First-principles data

formula & space group & system & functional & remark & result \\
\hline
gaseous BMe2(NH3) & - & name: amminedimethylboron & binary-encounter-Bethe (BEB) theory on Hartree-Fock orbitals with an ωB97M-V threshold & not checked against measurements & electron-impact TICS at 50 eV 11.9 Å²; electron-impact TICS at 70 eV 12.3 Å²; electron-impact TICS at 100 eV 11.7 Å²; electron-impact TICS at 200 eV 9.03 Å²; electron-impact TICS at 500 eV 5.19 Å²; electron-impact TICS at 1000 eV 3.12 Å² \\
wurtzite ZnO doped with 25% Be on the cation sites & - & stress-free, one quasi-random Zn36Be12O48 cell, single domain & r²SCAN & the same calculation in r2SCAN+rVV10 missed its lab check & piezoelectric strain constant d31 -3.8 pm/V; piezoelectric strain constant d15 -7.8 pm/V \\
dangling bond on a Ge atom back-bonded to three Ge atoms, with F added, near the interface between HfO2 and Ge(001) & - & 0.6 Å into the Ge from interface 2, the lower (001) face of Ge against HfO2 & HSE & one site in one model; shallow levels aren't counted; a lower structure may be missing; the passivant also bonds to other atoms & stable defect charge state q from VBM to CBM of Ge 0.00 e \\
diffusive transport of boron along the Σ3[1-10](111) symmetric tilt GB in tungsten (bcc) & - & - & RPBE & the same calculation in r2SCAN missed its lab check & E_seg relative to the most stable bulk W site (negative = bound) -3.23 eV \\
aqueous cleavage of the Si-Si bond of SiH(OSiH3)(SiH3)-SiH3 (a cluster model of silicon's native oxide) by water & - & 3 further explicit waters, in pure water, associative path & LC-ωPBE-D3(BJ)/SMD//B3LYP-D4 & this method missed its lab check; the change with temperature is unreliable & decadic logarithm of the Eyring–Polanyi rate per bond in s⁻¹ at 80 °C in neat water -6.2; decadic logarithm of the Eyring–Polanyi rate per bond in s⁻¹ at 160 °C in neat water -4.2 \\
gas-phase EI fragmentation pathway IrBr4 + e⁻ → IrBr3 + Br⁺ + 2e⁻ & - & - & PBE0-D3(BJ)//ωB97X-D3(BJ) & not checked against measurements; a ground state's spin is unsure & thermodynamic energy threshold E_thr at 0 K 13.68 eV \\
atomic I adsorbed on α-cristobalite SiO2(101) with 4.9 single silanols per nm² & - & coverage 0.61 per nm² & r²SCAN+rVV10 & - & adsorption-induced deformation energy of the surface 0.15 eV; interaction energy (E_int) of the distorted fragments, adsorbate and surface -0.52 eV; E_c^nl contribution to E_ads -0.11 eV; ZPE change on adsorption 0.01 eV \\
(001) SrTiO3/SrZrO3 perovskite SL & - & 1 and 1 cation planes in turn, stress-free, space group Pc, pseudocubic axes a ≤ b & GGA-PBEsol & the same calculation in r2SCAN+rVV10 missed its lab check; the cell is polar, so this may be a frozen ferroelectric's response; omits the quantum motion that keeps real SrTiO3 non-polar & frequency of the soft mode polarized along a 229 cm^-1; soft-mode frequency along the b axis 229 cm^-1; soft-mode wavenumber along c 83 cm^-1; fraction of the a-axis ionic permittivity due to the soft mode 0.19; soft-mode share of the b-axis lattice permittivity 0.19; soft-mode fraction of the ionic dielectric tensor component ε_ion,cc 0.11 \\
orthorhombic YSi (yttrium monosilicide) & Cmcm & yttrium monovacancy & r²SCAN + dilute-defect thermodynamics with r²SCAN vibrations & this method missed its lab check on diffusion in compounds; uses lower magnetic states in which it wasn't relaxed & log₁₀ of the thermal-equilibrium defect concentration per lattice site at 400 °C at exact stoichiometry -14.9; log10 of the equilibrium defect concentration per lattice site at 400 °C with 0.2 at.% excess Si -6.9; log10 of the equilibrium defect concentration per lattice site at 400 °C with 0.2 at.% excess Y -27.5 \\
amorphous multicomponent oxide with In, Ga and Zn cations in a mole ratio of 1:3:2 & - & O atom (neighbours Ga at 1.90 Å (which has 4 O), Zn at 2.07 Å (3 O), In at 2.08 Å (6 O), In at 2.42 Å (5 O); 3.24 Å from the defect) at an O vacancy (charge +1; the missing O was bonded to 2 In, 1 Ga and 1 Zn; nearest metals In at 2.1 Å, Zn at 2.2 Å, In at 2.4 Å, Ga at 3.0 Å and Zn at 3.1 Å) & LAK on r²SCAN geometries & not checked against measurements; a learned potential made the glass; this form is never the stable one in HSE06 & ¹⁷O a_iso -86.0 MHz; smallest-magnitude principal value of the ¹⁷O hyperfine tensor -77.0 MHz; ¹⁷O hyperfine tensor eigenvalue of second-largest magnitude -78.0 MHz; ¹⁷O hyperfine principal value (largest in magnitude) -104 MHz \\
a 6-atom W cluster on monolayer WSe2 & - & unreacted with the surface & GGA-PBEsol & the same calculation in r2SCAN+rVV10 missed its lab check & energy of the heaped or upright form less the flat-lying form -3.25 eV \\
substitutional Cu on Co sites at the CoSi(001)/TiN(111) interface (B20 CoSi, Ti-terminated TiN) & - & one solute atom per 1.15 nm², matched at 6:15 surface cells, rotated by 0°, TiN strained by 1.5% and -2.4% & r²SCAN & not checked against measurements; an idealized interface, with no sites tried inside the TiN; the host has moments that may be an artifact; the interface was relaxed in a higher electronic state & ΔE_seg for the lowest-energy segregation site, bulk CoSi substitutional reference (negative = attractive) -0.56 eV \\